[detailed balance with unit sticking on optB88-vdW//rev-vdW-DF2] AlH(CH₃)₂ adsorbate on NiAl(100), Al-terminated (remark: the same calculation in rev-vdW-DF2 missed its lab check on binding energies; some starts fell apart, so it may be short-lived): log10 of the thermal desorption rate constant k_des in s⁻¹ at 200 °C = -4.4, log10 of the thermal desorption rate constant k_des in s⁻¹ at 300 °C = -0.6, log10 of the thermal desorption rate constant k_des in s⁻¹ at 400 °C = 2.1